- hydroxylated monoclinic HfO2(-111), with 2.3 terminal OH and 2.3 bridging OH per nm², Si atom (bonded to 3 I, and to O of the surface) of intact adsorbed SiI4, coverage 0.76 per nm²: r²SCAN+rVV10 (remark: partly dissociated, with a bond stretched by over 18%; at best metastable, as a reacted form is lower) shortest Si–I bond length 2.45 angstrom, distance from Si to its farthest bonded I neighbor 2.61 angstrom, Si(adsorbate)-O(surface) bond distance 1.69 angstrom, vertical position with respect to the top non-H surface atom prior to adsorption 1.7 angstrom